Calculated properties

Fe2CoPd3Ni2 (R3m), Li substituting for Ni (next to 3 Fe, 6 Ni and 3 Pd), 12.5% Li | GGA-PBEsol | average DOS within approximately ±0.4 eV of the Fermi level: 1.041 states/eV per atom | degree of spin polarisation around E$_{F}$: -52.58 % | net magnetic moment of the simulation cell (spin only): 37.08 μ_B | largest single-site spin moment (m$_{max}$): 2.833 μ_B
Mg4Pd3Au (R-3m), neutral Pd-on-Au antisite, 32-atom cell | GGA-PBEsol | average DOS within approximately ±0.4 eV of the Fermi level: 0.356 states/eV per atom
MoAl5 (R-3c), Cu substituting for Mo, 1 in 8 | GGA-PBEsol | average DOS within approximately ±0.4 eV of the Fermi level: 0.314 states/eV per atom
trigonal Y$_{3}$RhIn$_{2}$Al$_{3}$ (P31m, trigonal), point defect Si$_\text{Al}$, sublattice concentration 1/9 | r2SCAN meta-GGA | average DOS within approximately ±0.4 eV of the Fermi level: 0.339 states/eV per atom